Calculated properties

crystal; case; method; remark; segregation energy from an interstitial site in bulk NiSi2 (negative if bound) (most stable site) [eV]
interstitial O at the coincidence interface of Si-terminated NiSi2(111) with O-terminated α-quartz SiO2(0001); one solute atom per 0.88 nm², matched at 7:4 surface cells, rotated by 19.1°, SiO2 strained by 2.4% and 2.4%; RPBE; "not checked against measurements; an idealized interface, with no sites tried inside the SiO2; the partner has distorted; may depend strongly on the coverage"; -3.36
interstitial F at the coincidence interface of Si-terminated NiSi2(111) with N-terminated TiN(111); one solute atom per 0.88 nm², matched at 7:12 surface cells, rotated by 10.9°, TiN strained by -2.8% and -2.8%; DFT-PBEsol; "not checked against measurements; an idealized interface, with no sites tried inside the TiN"; -2.03